Compound; Symmetry; Case; Functional; Result
CsLiAu2Cl6; I-4m2; at 3 GPa; r²SCAN; "cell parameter a 7.079 angstrom; c lattice constant 10.37 angstrom; crystal density 4.774 g cm⁻³; minimum distance from Cs to its nearest neighbors 3.550 angstrom; distance from Cs to its farthest first-shell neighbor 3.606 angstrom; ΔV/V0 -10.70 %"
InGaS3; C2/m; +1% biaxial strain in the (100) plane; GGA-PBE; "cell parameter a 16.55 angstrom; lattice parameter b 3.836 angstrom; c lattice constant 7.293 angstrom; crystal density 4.119 g cm⁻³; mean distance to the closest neighbouring atom 2.369 angstrom; minimum distance from Ga to its nearest neighbors 2.298 angstrom"